At the vdW-DF-cx level, Ca3PbSe4 [P4/mmm] shows a formation energy of -1.70 eV/atom. According to r2SCAN, Ba4Mn3SiO12 [R-3m] has a formation energy of -2.70 eV/atom. At the PBE level, orthorhombic Ru₂B [Pnnm] shows a formation energy of 0.00 eV/atom. According to r2SCAN+rVV10, triclinic LiHCO₃·H₂O [P-1] has a formation energy of -1.44 eV/atom. According to r2SCAN, tetragonal CsLi₃Cd₂Te₄ [I-4m2] has a formation energy of -1.00 eV/atom. According to HSEsol, KAcSiS4 [Ama2] has a formation energy of -1.59 eV/atom. According to r2SCAN, tetragonal MgTiCo₄B₄ [P4/mmm] has a formation energy of -0.35 eV/atom. According to r2SCAN+U, hexagonal CeBiThF₄ [P6₃mc] has a formation energy of -3.51 eV/atom. At the PBE level, cubic Mg₂RhAg [Fm-3m] shows a formation energy of -0.37 eV/atom. According to r2SCAN, tetragonal RbV₂HTe₂ [P4/mmm] has a formation energy of -0.76 eV/atom. At the r2SCAN level, monoclinic LiLa₂VO₆ [C2] shows a formation energy of -3.21 eV/atom. According to r2SCAN, orthorhombic ZrCuAl [Imma] has a formation energy of -0.46 eV/atom. According to HSE06+D3, monoclinic TiGeBr₆ [C2] has a formation energy of -1.00 eV/atom. According to r2SCAN+rVV10, monoclinic Li₄CrReO₆ [C2] has a formation energy of -2.17 eV/atom. According to r2SCAN, orthorhombic Ca₃SiH₂ [Cmcm] has a formation energy of -0.58 eV/atom. According to PBE, tetragonal YFe₄ [I4/mmm] has a formation energy of 0.02 eV/atom. According to optB86b-vdW, tetragonal MgZrPt₂Sb₂ [P-4m2] has a formation energy of -0.84 eV/atom. At the r2SCAN+U level, monoclinic MnCrF₆ [P2/m] shows a formation energy of -2.86 eV/atom. At the r2SCAN level, cubic BaCaTi₂O₆ [Fm-3m] shows a formation energy of -3.37 eV/atom. At the r2SCAN level, rhombohedral Fe₅HfS₈ [R-3m] shows a formation energy of -0.78 eV/atom. According to r2SCAN, hexagonal YIr₃B₂ [P6/mmm] has a formation energy of -0.76 eV/atom. According to r2SCAN+U, tetragonal Rb₂NaNiF₆ [I4/mmm] has a formation energy of -2.67 eV/atom. According to HSE06, cubic NaLi₂Sb [Fm-3m] has a formation energy of -0.67 eV/atom. According to r2SCAN, cubic YPd₂Sn [Fm-3m] has a formation energy of -0.89 eV/atom. According to r2SCAN, orthorhombic LaThSi₂ [Amm2] has a formation energy of -0.72 eV/atom. According to r2SCAN, hexagonal NaFe₂Pd₃ [P6/mmm] has a formation energy of 0.05 eV/atom. According to PBE, thorite (ThSiO₄) has a formation energy of -3.34 eV/atom. Experimentally, ThSiO4 (I41/amd) has a formation enthalpy of -2117.5 kJ/mol (thorite, 298.15 K). At the r2SCAN level, hexagonal BeB₂ [P6₃mc] shows a formation energy of 0.14 eV/atom. In experiments on BeB2 (phase not stated), the formation enthalpy is -15.5 kcal/mol (298 K). According to r2SCAN+U, orthorhombic Bi₂VO₅ [Imm2] has a formation energy of -1.73 eV/atom. At the r2SCAN+rVV10 level, rhombohedral KEuS₂ [R-3m] shows a formation energy of -1.88 eV/atom. At the PBE0 level, cubic Ba₂SrWO₆ [Fm-3m] shows a formation energy of -2.78 eV/atom. According to r2SCAN, Hf4GeSb7 [Pm] has a formation energy of -0.48 eV/atom.